- bare m-HfO2(001) surface, Hf atom (bonded to 4 Cl, and to 2 O of the surface) of intact adsorbed HfCl4, adsorbed at an areal density of 0.95/nm²: PBEsol ΔSCF on r²SCAN+rVV10 geometries (remark: its lab check passed, but had no case like this; the surface is metastable, as it has a lower form; partly dissociated, with a bond stretched by over 18%; its calibration, in a metal, may not carry over; a bond of the surface opens; less sure for a transition metal in a compound) Hf 4f7/2 core-level binding energy (CLBE, from the surface's pre-adsorption vacuum level, aligned to one measured peak) 22.01 eV
- diamond(111), with one H on each top C atom, Hf atom (in Cl3Hf; bonded to 3 Cl, and to C of the surface) of the adsorbed product of the step C-H* + HfCl4 → C-HfCl3* + HCl, adsorbed at an areal density of 1.14/nm²: r²SCAN ΔSCF on r²SCAN+rVV10 geometries (remark: its lab check passed, but had no case like this; its calibration, in a metal, may not carry over; the product may have lower forms; less sure, as electrons probably drifted into a level that the hole pulls down; less sure for a transition metal in a compound) Hf 4f7/2 core-level binding energy (CLBE, from the surface's pre-adsorption vacuum level, aligned to one measured peak) 21.52 eV
- bare Ru(0001) slab, Hf atom (bonded to O and 7 C, and to 3 Ru of the surface) of intact adsorbed Hf(MeCp)2Me(OMe), adsorbed at an areal density of 0.63/nm²: PBEsol ΔSCF on r²SCAN+rVV10 geometries (remark: its lab check passed, but had no case like this; partly dissociated, with a bond stretched by over 18%; its calibration, in a metal, may not carry over; at best metastable, as a reacted form is lower; less sure for a transition metal in a compound) Hf 4f7/2 binding energy (referenced to the Fermi level, calibrated to one measured line) 15.30 eV
- bare Co(0001) slab, Hf atom (bonded to 10 C and 2 Cl, and to 2 Co of the surface) of intact adsorbed HfCp2Cl2, adsorbed at an areal density of 1.19/nm²: r²SCAN ΔSCF on r²SCAN+rVV10 geometries (remark: its lab check passed, but had no case like this; its calibration, in a metal, may not carry over; less sure for a transition metal in a compound) Hf 4f7/2 binding energy (referenced to the Fermi level, calibrated to one measured line) 16.47 eV